First-principles data

## Si-I, Se_{Si}-Va_{Si} complex, charge +1, spin 1/2, about Cs symmetry, nucleus: Se with 3 Si at 2.43 to 2.44 Å, part of the defect, 3.9 Å from the atom with the most spin
HSE results
remark: rough, as it's sensitive to the k-mesh; the isotropic part lacks core polarization; in a test radical the isotropic part was over 25% off the all-electron value
selenium-77 isotropic hfcc: 16.3 MHz
⁷⁷Se anisotropic HFCC A_dip (A∥ = A_iso + 2A_dip): 0.84 MHz